{"formula": "amorphous Ga-Zn oxide (Ga:Zn = 2:1)", "case": "O atom (bonded to 3 Ga at 1.85 to 1.97 Å) (the lower in coupling of 2 such), defect-free, quenched sample 3", "xc": "LAK on r²SCAN geometries", "remark": "such values missed their lab check; a learned potential made the glass", "¹⁷O quadrupole coupling C_Q (eQV_zz/h) [MHz]": 4.14}
{"formula": "amorphous In-Ga-O with In:Ga = 1:1", "case": "O atom (bonded to 2 In and 1 Ga; 3.28 Å from the defect) at an O vacancy holding one H (charge +1; as H on metal; the missing O was bonded to 1 In and 2 Ga; nearest metals Ga at 1.9 Å, In at 2.2 Å, Ga at 2.4 Å, Ga at 2.9 Å and Ga at 3.5 Å)", "xc": "HSE06 on r²SCAN geometries", "remark": "such values missed their lab check; a learned potential made the glass", "¹⁷O quadrupole coupling C_Q (eQV_zz/h) [MHz]": 4.52}
{"formula": "amorphous Ga-Zn-O with Ga:Zn = 1:1", "case": "O atom (bonded to 1 Ga and 2 Zn at 1.90 to 1.91 Å), defect-free, quenched sample 8", "xc": "LAK on r²SCAN geometries", "remark": "such values missed their lab check; a learned potential made the glass", "¹⁷O quadrupole coupling C_Q (eQV_zz/h) [MHz]": 4.00}
{"formula": "amorphous In-Zn-O with In:Zn = 5:1", "case": "O atom (bonded to 3 In; 3.10 Å from the defect) at two interstitial H from a split H2 (charge 0; as one H on metal and a hydroxyl; the metals nearest to either H are In at 1.8 Å, Zn at 2.3 Å, In at 2.6 Å, In at 2.8 Å and In at 3.2 Å)", "xc": "r2SCAN", "remark": "such values missed their lab check; a learned potential made the glass", "¹⁷O quadrupole coupling C_Q (eQV_zz/h) [MHz]": 5.22, "asymmetry ηQ of the quadrupole coupling tensor": 0.06}
{"formula": "amorphous In-Ga-Zn oxide (In:Ga:Zn = 3:1:1)", "case": "O atom (bonded to 2 In and 1 Zn; 3.44 Å from the defect) at an O vacancy (charge +2; the missing O was bonded to 2 In and 1 Ga; nearest metals Ga at 1.8 Å, In at 2.0 Å, In at 2.5 Å, In at 3.4 Å and Zn at 3.5 Å)", "xc": "HSE06 on r²SCAN geometries", "remark": "such values missed their lab check; a learned potential made the glass; includes a lasting rearrangement of the glass; the sign means little, as η is near 1", "¹⁷O quadrupole coupling C_Q (eQV_zz/h) [MHz]": -4.95}
{"formula": "In-Ga-Zn oxide (amorphous, 5:1:3 metal atomic ratio)", "case": "O atom (neighbours Ga at 1.86 Å (which has 4 O), In at 2.11 Å (5 O), In at 2.29 Å (5 O), In at 2.53 Å (6 O); 2.48 Å from the defect) at interstitial H (charge -1; as H on metal; nearest metals Zn at 1.7 Å, In at 1.9 Å, Zn at 2.5 Å, Ga at 2.9 Å and In at 3.2 Å)", "xc": "HSE06 on r²SCAN geometries", "remark": "such values missed their lab check; a learned potential made the glass; usually not the lowest form at this charge", "¹⁷O quadrupole coupling C_Q (eQV_zz/h) [MHz]": 4.22, "asymmetry ηQ of the quadrupole coupling tensor": 0.73}
{"formula": "amorphous In-Ga-Zn oxide (In:Ga:Zn = 1:3:6)", "case": "O atom (bonded to 2 In, 1 Ga and 1 Zn; 2.99 Å from the defect) at an O vacancy (charge 0; the missing O was bonded to 3 In and 1 Zn; nearest metals In at 2.0 Å, Zn at 2.4 Å, In at 2.5 Å, In at 2.5 Å and In at 3.0 Å)", "xc": "LAK on r²SCAN geometries", "remark": "such values missed their lab check; a learned potential made the glass; it may ionize in a larger cell", "¹⁷O quadrupole coupling C_Q (eQV_zz/h) [MHz]": 1.78}
{"formula": "amorphous In-Zn oxide (In:Zn = 1:3)", "case": "O atom (bonded to 4 Zn at 1.90 to 2.05 Å), defect-free, quenched sample 5", "xc": "LAK on r²SCAN geometries", "remark": "such values missed their lab check; a learned potential made the glass", "¹⁷O quadrupole coupling C_Q (eQV_zz/h) [MHz]": -1.36}
{"formula": "In-Ga-Zn oxide (amorphous, 2:3:1 metal atomic ratio)", "case": "O atom (bonded to 1 In, 2 Ga and 1 Zn; 3.74 Å from the defect) at an O vacancy with one H 5.5 Å away (charge +1; as H on metal; the missing O was bonded to 1 In and 2 Ga; the metals nearest to the vacant site are Ga at 1.8 Å, Ga at 2.1 Å, In at 2.3 Å, Ga at 2.8 Å and Ga at 3.3 Å)", "xc": "LAK on r²SCAN geometries", "remark": "such values missed their lab check; a learned potential made the glass", "¹⁷O quadrupole coupling C_Q (eQV_zz/h) [MHz]": 3.82}
{"formula": "amorphous In-Ga oxide (In:Ga = 1:2)", "case": "O atom (bonded to 3 Ga; 3.69 Å from the defect) at an O vacancy with one H 3.4 Å away (charge +1; as H on metal; the missing O was bonded to 1 In and 3 Ga; the metals nearest to the vacant site are Ga at 1.8 Å, Ga at 2.0 Å, Ga at 2.2 Å, In at 2.7 Å and Ga at 3.3 Å)", "xc": "HSE06 on r²SCAN geometries", "remark": "such values missed their lab check; a learned potential made the glass", "¹⁷O quadrupole coupling C_Q (eQV_zz/h) [MHz]": 5.44}
{"formula": "amorphous In-Ga-O with In:Ga = 2:1", "case": "O atom (bonded to 3 Ga; 2.95 Å from the defect) at an O vacancy holding two H (charge 0; as two H on metals; the missing O was bonded to 2 In and 2 Ga; nearest metals Ga at 2.0 Å, Ga at 2.0 Å, In at 2.6 Å, In at 2.6 Å and Ga at 3.5 Å)", "xc": "HSE06 on r²SCAN geometries", "remark": "such values missed their lab check; a learned potential made the glass", "¹⁷O quadrupole coupling C_Q (eQV_zz/h) [MHz]": 7.35}
{"formula": "glassy In2O3", "case": "O atom (bonded to 3 In; 3.01 Å from the defect) at an O vacancy holding one H (charge -1; as H on metal; the missing O was bonded to 3 In; nearest metals In at 1.7 Å, In at 1.9 Å, In at 2.2 Å, In at 3.3 Å and In at 3.7 Å)", "xc": "HSE06 on r²SCAN geometries", "remark": "such values missed their lab check; a learned potential made the glass; the structure isn't a minimum in HSE06; it may ionize in a larger cell; metals trap two of the electrons, and in HSE06 such forms are almost never as stable as charge +1", "¹⁷O quadrupole coupling C_Q (eQV_zz/h) [MHz]": 5.09}
{"formula": "amorphous In-Ga-Zn oxide (In:Ga:Zn = 2:1:1)", "case": "O atom (bonded to 2 Ga and 1 Zn; to 2 Ga and 2 Zn without the defect; 2.45 Å from the defect) at an O vacancy holding two H (charge +2; as one H on metal and a hydroxyl; the missing O was bonded to 1 In, 2 Ga and 1 Zn; nearest metals Ga at 1.7 Å, Zn at 2.0 Å, In at 2.2 Å, Ga at 2.9 Å and In at 3.8 Å)", "xc": "r2SCAN", "remark": "such values missed their lab check; a learned potential made the glass", "¹⁷O quadrupole coupling C_Q (eQV_zz/h) [MHz]": 4.90, "asymmetry ηQ of the quadrupole coupling tensor": 0.48}
{"formula": "amorphous Ga-Zn-O with Ga:Zn = 5:1", "case": "O atom (bonded to 3 Ga; 2.39 Å from the defect) at interstitial H (charge +1; as a hydroxyl; nearest metals Ga at 2.4 Å, Ga at 2.5 Å, Ga at 2.9 Å, Ga at 3.0 Å and Ga at 3.0 Å)", "xc": "HSE06 on r²SCAN geometries", "remark": "such values missed their lab check; a learned potential made the glass", "¹⁷O quadrupole coupling C_Q (eQV_zz/h) [MHz]": -3.86}
{"formula": "In-Ga-Zn oxide (amorphous, 3:2:1 metal atomic ratio)", "case": "O atom (neighbours Ga at 1.93 Å (which has 4 O), Ga at 1.99 Å (5 O), Zn at 2.06 Å (4 O), In at 2.29 Å (6 O); 2.32 Å from the defect) at an O vacancy with one H 6.8 Å away (charge +1; as H on metal; the missing O was bonded to 2 In, 1 Ga and 1 Zn; the metals nearest to the vacant site are Zn at 1.9 Å, In at 1.9 Å, Ga at 2.3 Å, In at 2.5 Å and In at 3.4 Å)", "xc": "r2SCAN", "remark": "such values missed their lab check; a learned potential made the glass; includes a lasting rearrangement of the glass", "¹⁷O quadrupole coupling C_Q (eQV_zz/h) [MHz]": 2.32, "asymmetry ηQ of the quadrupole coupling tensor": 0.27}
{"formula": "In-Ga-Zn oxide (amorphous, 5:1:6 metal atomic ratio)", "case": "O atom (bonded to 4 In; 3.09 Å from the defect) at an O vacancy holding one H (charge +1; as H on metal; the missing O was bonded to 2 In and 2 Zn; nearest metals Zn at 1.7 Å, In at 2.0 Å, In at 2.6 Å, Zn at 2.8 Å and Zn at 3.0 Å)", "xc": "r2SCAN", "remark": "such values missed their lab check; a learned potential made the glass; the sign means little, as η is near 1", "¹⁷O quadrupole coupling C_Q (eQV_zz/h) [MHz]": -1.94, "asymmetry ηQ of the quadrupole coupling tensor": 0.93}
{"formula": "amorphous In-Ga oxide (In:Ga = 3:1)", "case": "O atom (bonded to 3 In and 1 Ga; 3.77 Å from the defect) at interstitial H (charge -1; as H on metal; nearest metals In at 1.8 Å, In at 1.9 Å, In at 2.9 Å, In at 3.2 Å and In at 3.3 Å)", "xc": "r2SCAN", "remark": "such values missed their lab check; a learned potential made the glass; usually not the lowest form at this charge; the sign means little, as η is near 1", "¹⁷O quadrupole coupling C_Q (eQV_zz/h) [MHz]": -1.63, "asymmetry ηQ of the quadrupole coupling tensor": 0.94}
{"formula": "In-Ga-Zn oxide (amorphous, 1:2:1 metal atomic ratio)", "case": "O atom (bonded to 1 In, 2 Ga and 1 Zn; 3.22 Å from the defect) at interstitial H (charge -1; as H on metal; nearest metals Ga at 1.6 Å, Ga at 2.7 Å, Ga at 2.9 Å, Zn at 3.2 Å and Zn at 3.4 Å)", "xc": "r2SCAN", "remark": "such values missed their lab check; a learned potential made the glass; usually not the lowest form at this charge", "¹⁷O quadrupole coupling C_Q (eQV_zz/h) [MHz]": 1.85, "asymmetry ηQ of the quadrupole coupling tensor": 0.83}
{"formula": "glassy InGaZnO4", "case": "O atom (bonded to 1 In, 2 Ga and 1 Zn; 3.59 Å from the defect) at interstitial H (charge -1; as H on metal; nearest metals Ga at 1.7 Å, Zn at 1.7 Å, Zn at 2.7 Å, Ga at 3.3 Å and Ga at 3.3 Å)", "xc": "HSE06 on r²SCAN geometries", "remark": "such values missed their lab check; a learned potential made the glass; usually not the lowest form at this charge; includes a lasting rearrangement of the glass", "¹⁷O quadrupole coupling C_Q (eQV_zz/h) [MHz]": 2.73}
{"formula": "amorphous In-Ga-O with In:Ga = 1:5", "case": "O atom (bonded to 3 Ga; 2.86 Å from the defect) at an O vacancy holding one H (charge +1; as H on metal; the missing O was bonded to 3 Ga; nearest metals Ga at 1.8 Å, Ga at 1.9 Å, Ga at 2.2 Å, Ga at 3.6 Å and Ga at 3.8 Å)", "xc": "LAK on r²SCAN geometries", "remark": "such values missed their lab check; a learned potential made the glass", "¹⁷O quadrupole coupling C_Q (eQV_zz/h) [MHz]": 5.58}
{"formula": "amorphous In-Zn oxide (In:Zn = 2:1)", "case": "O atom (bonded to 3 In and 1 Zn at 2.09 to 2.20 Å), defect-free, quenched sample 3", "xc": "LAK on r²SCAN geometries", "remark": "such values missed their lab check; a learned potential made the glass", "¹⁷O quadrupole coupling C_Q (eQV_zz/h) [MHz]": 3.15}
{"formula": "amorphous Ga-Zn-O with Ga:Zn = 1:2", "case": "O atom (bonded to 1 Ga and 3 Zn; 3.72 Å from the defect) at an O vacancy holding two H (charge 0; as two H on metals; the missing O was bonded to 1 Ga and 3 Zn; nearest metals Ga at 1.7 Å, Zn at 2.2 Å, Zn at 2.4 Å, Zn at 2.5 Å and Zn at 3.3 Å)", "xc": "HSE06 on r²SCAN geometries", "remark": "such values missed their lab check; a learned potential made the glass; includes a lasting rearrangement of the glass", "¹⁷O quadrupole coupling C_Q (eQV_zz/h) [MHz]": -2.71}
{"formula": "In-Ga-Zn oxide (amorphous, 2:1:3 metal atomic ratio)", "case": "O atom (bonded to 1 In, 1 Ga and 1 Zn; 3.70 Å from the defect) at interstitial H (charge -1; as a hydroxyl; nearest metals Zn at 2.5 Å, Zn at 2.6 Å, In at 2.8 Å, Ga at 3.0 Å and In at 3.2 Å)", "xc": "r2SCAN", "remark": "such values missed their lab check; a learned potential made the glass; it may ionize in a larger cell; metals trap two of the electrons, and in HSE06 such forms are almost never as stable as charge +1; includes a lasting rearrangement of the glass", "¹⁷O quadrupole coupling C_Q (eQV_zz/h) [MHz]": 4.87, "asymmetry ηQ of the quadrupole coupling tensor": 0.16}
{"formula": "amorphous In-Zn oxide (In:Zn = 1:1)", "case": "O atom (bonded to 1 In and 3 Zn; 3.32 Å from the defect) at an O vacancy holding one H (charge +1; as H on metal; the missing O was bonded to 1 In and 2 Zn; nearest metals Zn at 1.7 Å, Zn at 1.9 Å, In at 2.2 Å, Zn at 3.3 Å and Zn at 3.5 Å)", "xc": "r2SCAN", "remark": "such values missed their lab check; a learned potential made the glass; the sign means little, as η is near 1", "¹⁷O quadrupole coupling C_Q (eQV_zz/h) [MHz]": -2.26, "asymmetry ηQ of the quadrupole coupling tensor": 0.94}
{"formula": "glassy Ga2O3", "case": "O atom (bonded to 3 Ga; 3.30 Å from the defect) (the higher in coupling of 2 such) at interstitial H (charge -1; as H on metal; nearest metals Ga at 1.6 Å, Ga at 2.8 Å, Ga at 2.9 Å, Ga at 3.0 Å and Ga at 3.2 Å)", "xc": "r2SCAN", "remark": "such values missed their lab check; a learned potential made the glass; usually not the lowest form at this charge", "¹⁷O quadrupole coupling C_Q (eQV_zz/h) [MHz]": 6.05, "asymmetry ηQ of the quadrupole coupling tensor": 0.22}
{"formula": "amorphous In-Zn-O with In:Zn = 1:2", "case": "O atom (bonded to 1 In and 3 Zn at 1.98 to 2.05 Å), defect-free, quenched sample 6", "xc": "LAK on r²SCAN geometries", "remark": "such values missed their lab check; a learned potential made the glass", "¹⁷O quadrupole coupling C_Q (eQV_zz/h) [MHz]": -1.85}
{"formula": "In-Ga-Zn oxide (amorphous, 2:1:2 metal atomic ratio)", "case": "O atom (bonded to 1 Ga and 2 Zn; 1.93 Å from the defect) at an O vacancy (charge +2; the missing O was bonded to 1 In and 3 Zn; nearest metals Zn at 1.9 Å, Zn at 2.4 Å, Zn at 2.4 Å, In at 2.6 Å and Zn at 3.1 Å)", "xc": "r2SCAN", "remark": "such values missed their lab check; a learned potential made the glass", "¹⁷O quadrupole coupling C_Q (eQV_zz/h) [MHz]": 4.17, "asymmetry ηQ of the quadrupole coupling tensor": 0.23}
{"formula": "amorphous In-Ga-Zn oxide (In:Ga:Zn = 4:1:1)", "case": "O atom (bonded to 2 In and 2 Ga; 3.98 Å from the defect) at two interstitial H from a split H2 (charge 0; as one H on metal and a hydroxyl; the metals nearest to either H are In at 1.8 Å, In at 2.6 Å, In at 2.6 Å, In at 2.6 Å and In at 2.7 Å)", "xc": "HSE06 on r²SCAN geometries", "remark": "such values missed their lab check; a learned potential made the glass", "¹⁷O quadrupole coupling C_Q (eQV_zz/h) [MHz]": 3.05}
{"formula": "In-Ga-Zn oxide (amorphous, 4:2:3 metal atomic ratio)", "case": "O atom (bonded to 2 In, 1 Ga and 1 Zn; 2.73 Å from the defect) at an O vacancy holding one H (charge -1; as H on metal; the missing O was bonded to 1 In, 1 Ga and 2 Zn; nearest metals Ga at 1.7 Å, Zn at 1.9 Å, Zn at 1.9 Å, In at 2.6 Å and Ga at 3.2 Å)", "xc": "LAK on r²SCAN geometries", "remark": "such values missed their lab check; a learned potential made the glass; metals trap two of the electrons, and in HSE06 such forms are almost never as stable as charge +1; the sign means little, as η is near 1", "¹⁷O quadrupole coupling C_Q (eQV_zz/h) [MHz]": -2.56}
{"formula": "amorphous Ga-Zn-O with Ga:Zn = 1:5", "case": "O atom (bonded to 4 Zn at 1.93 to 2.10 Å), defect-free, quenched sample 3", "xc": "LAK on r²SCAN geometries", "remark": "such values missed their lab check; a learned potential made the glass", "¹⁷O quadrupole coupling C_Q (eQV_zz/h) [MHz]": -2.23}